BaTiO$_2$S (Pm, no. 6) (under uniaxial strain of -2.4% in the [010] direction, other dimensions fixed) was studied in GW (G0W0 from PBEsol), where its calculated band gap E$_g$ equals 3.45 eV.
HgCuTa$_2$O$_6$ (R32, no. 155) was studied in MACE-MPA-0 (machine-learned potential), where its frequency of the lowest Γ-point optical mode (negative values denote imaginary frequencies) equals 59.90 1/cm.
Zn$_5$Sn (R32, no. 155) was studied in PET-MAD-S 1.6 (machine-learned potential), where its formation energy equals 0.08 eV/atom.
CaHfNi$_2$C$_2$ (P-4m2, no. 115) (-1% biaxial strain parallel to (001)) was studied in PET-OMat-S (machine-learned potential), where its elastic strain energy equals 3.199 meV/atom and its average in-plane stress (σ$_{xx}$ + σ$_{yy}$)/2 (tensile > 0) equals -3.581 GPa.
Ge$_2$COS (Cc, no. 9) was studied in DFT (PBE), where its formation energy equals -0.17 eV/atom.
Mg2SnGeO6 (R3) was studied in MACE-MPA-0 (machine-learned potential), where its VRH shear modulus G equals 96.74 GPa, its Young's modulus (Voigt–Reuss–Hill average) equals 244.8 GPa, its elastic constant C$_{11}$ equals 313.7 GPa, its elastic constant C$_{12}$ equals 116.5 GPa, its elastic constant C$_{13}$ equals 104.9 GPa and its elastic constant C$_{33}$ equals 286.5 GPa.
CsPbCl$_2$Br (P4/mmm, no. 123) was studied in DFT (PBEsol) (remark: without LO-TO splitting), where its ω$_{max}$(Γ) equals 126 1/cm.
L21-TiNi$_2$Al was studied in r2SCAN meta-GGA, where its DOS near E$_F$ (about ±0.2 eV) equals 0.817 states/eV per atom, its Fermi-surface average of v$_F$ equals 3.053 10⁵ m/s, its VRH shear modulus G equals 73.68 GPa, its Young's modulus (Voigt–Reuss–Hill average) equals 194.6 GPa, its elastic constant C$_{11}$ equals 237.8 GPa and its elastic constant C$_{12}$ equals 152.7 GPa. In experiments on TiNi2Al (phase not stated), the Young's modulus is 262.3 GPa (reaction phase in brazed joint, nanoindentation).